Simulation summary

amorphous SiO2 with 4.1 OH per nm², reaction O-[C3H9Si]* + MoOF4 → O-MoOF3* + [C3H9Si]F at a full inhibitor layer of (dimethylamino)trimethylsilane (bound by SiMe3(NMe2) + H* → SiC3H9* + C2H7N; 2.8 per nm²), less one molecule per cell,, 1.45 nm² cell, gas at 10 Pa by transition-state theory on rev-vdW-DF2//r2SCAN+rVV10 (remark: not checked against measurements; one patch of a glass that a learned potential made; the slab has a lower form; with estimated vibrations) -> log₁₀ of the net reaction rate per surface site (s⁻¹) at 250 °C, side reactions ignored -10.4, log₁₀ of the net reaction rate per surface site (s⁻¹) at 400 °C, side reactions ignored -8.1, log₁₀ of the net reaction rate per surface site (s⁻¹) at 550 °C, side reactions ignored -6.6